DFT results

When intermetallic VPt4 (space group I4/m) is calculated with r2SCAN, the lowest zone-center optical phonon frequency (negative if imaginary) is 98.27 cm⁻¹.

When the sodium cesium niobium oxide Na2CsNbO4 (space group I-42m) ((001)-plane biaxial strain: -3%) is calculated with r2SCAN+D3(BJ), the lowest zone-center optical phonon frequency (negative if imaginary) is 89.16 cm⁻¹, the average high-frequency dielectric constant is 2.898, the long-wavelength index of refraction (isotropic average) is 1.702 and the Δn (ne − no) is 0.010.

We ran r2SCAN on the titanium hafnium tantalum germanide TiHfTaGe6 (space group P2) (external pressure of 3 GPa) and found that its lowest zone-center optical phonon frequency (negative if imaginary) is 85.97 cm⁻¹.

We ran HSE06 on intermetallic Zr4CdGa (space group I422) (+1% [110] uniaxial strain) and found that its lowest zone-center optical phonon frequency (negative if imaginary) is 98.68 cm⁻¹.

We ran r2SCAN on AlGa3PAs3 (space group Amm2) (+1.5% (001) biaxial strain, out-of-plane dimension fixed) and found that its lowest zone-center optical phonon frequency (negative if imaginary) is 67.93 cm⁻¹.

When CaRbSbI6 (space group P312) is calculated with HSE06, the lowest zone-center optical phonon frequency (negative if imaginary) is 17.90 cm⁻¹.

We ran Stillinger-Weber (force field) on the cadmium mercury sulfide CdHgS2 (space group P-4m2) and found that its lowest zone-center optical phonon frequency (negative if imaginary) is 60.31 cm⁻¹.

We ran r2SCAN on the rubidium gallium fluoride Rb2GaF5 (space group P4/mmm) and found that its lowest zone-center optical phonon frequency (negative if imaginary) is 66.34 cm⁻¹, its average high-frequency dielectric constant is 1.928, its long-wavelength index of refraction (isotropic average) is 1.388 and its Δn (ne − no) is 0.028.

When Mg3HgTe4 (space group P-43m) is calculated with WC, the lowest zone-center optical phonon frequency (negative if imaginary) is 30.19 cm⁻¹.

We ran PBEsol on Ga2In2P3As (space group R3m) and found that its lowest zone-center optical phonon frequency (negative if imaginary) is 45.06 cm⁻¹, its mean phonon thermal conductivity κph at a temperature of 300 K is 26.92 W/(m·K), its in-plane (⊥ c) lattice thermal conductivity at 300 K is 28.54 W/(m·K) and its isotopically pure lattice thermal conductivity κ_pure at 300 K, averaged over x, y and z is 27.34 W/(m·K).

When intermetallic Ti2FeCoAl8 (space group I4/mmm) is calculated with PBEsol, the lowest zone-center optical phonon frequency (negative if imaginary) is 129.4 cm⁻¹.

When scheelite strontium tungsten oxide (space group I41/a) (+0.8% [110] uniaxial strain) is calculated with r2SCAN, the lowest zone-center optical phonon frequency (negative if imaginary) is 75.73 cm⁻¹, the average high-frequency dielectric constant is 3.338 and the long-wavelength index of refraction (isotropic average) is 1.827. Measurements on unstrained SrWO4 (I41/a) find a refractive index of 1.8719 (at 589 nm, along c).

When intermetallic Ti2ZrRh (space group P4/mmm) is calculated with HSE06, the lowest zone-center optical phonon frequency (negative if imaginary) is 125.3 cm⁻¹.

We ran CHGNet 0.3.0+D3(BJ) (machine-learned potential) on As2SSe2 (space group R-3m) ((0001)-plane biaxial strain: -1.5%) and found that its lowest zone-center optical phonon frequency (negative if imaginary) is -82.91 cm⁻¹.

We ran HISS on the tin hafnium oxide SnHfO4 (space group Pmmm) (using the SnGeO4 cell parameters) and found that its lowest zone-center optical phonon frequency (negative if imaginary) is -168.1 cm⁻¹.

When orthorhombic copper metagermanate (-1.5% [010] uniaxial strain) is calculated with rVV10 (remark: not the ground state), the lowest zone-center optical phonon frequency (negative if imaginary) is 59.20 cm⁻¹.